We ran PET-OMAD-S+D3(BJ) (machine-learned potential) on a 2D sheet of PtPdSe$_2$S$_2$ (remark: without LO-TO splitting) and found that its maximum zone-center phonon frequency (no LO-TO splitting) is 426 cm⁻¹.

We ran PBE+U on the cesium chromium niobium oxide CsCrNb$_2$O$_7$ (space group Pmc2$_1$) and found that its enthalpy of formation is -2.7 eV atom⁻¹.